First-principles data

We ran scalar-relativistic ωB97M-V on the isolated neutral Ti–Cu diatomic system (lowest state identified, atoms colliding head-on, vs. initial relative kinetic energy) (remark: not checked against measurements) and found that its closest-approach distance at 1 eV is 1.821 Å, its closest-approach distance at 3 eV is 1.667 Å, its closest-approach distance at 10 eV is 1.419 Å, its closest-approach distance at 30 eV is 1.186 Å, its closest-approach distance at 100 eV is 0.934 Å and its closest-approach distance at 300 eV is 0.712 Å.

We ran scalar-relativistic r2SCAN on the isolated neutral Pd–Ir diatomic system (lowest state identified, atoms colliding head-on, vs. initial relative kinetic energy) (remark: not checked against measurements; lacks spin-orbit coupling, which matters here) and found that its closest-approach distance at 1 eV is 1.861 Å, its closest-approach distance at 3 eV is 1.784 Å, its closest-approach distance at 10 eV is 1.631 Å, its closest-approach distance at 30 eV is 1.437 Å and its closest-approach distance at 100 eV is 1.193 Å.